When Pd5Pt (C2/m) is calculated with DFT (r2SCAN), the normalized volume derivative of the magnetic moment, (V/M)(dM/dV) is 1.63 and the bulk modulus under hydrostatic loading is 195 GPa. When VNiPt6 (No. 123) is calculated with DFT (r2SCAN), the normalized volume derivative of the magnetic moment, (V/M)(dM/dV) is 2.05 and the bulk modulus under hydrostatic loading is 249 GPa.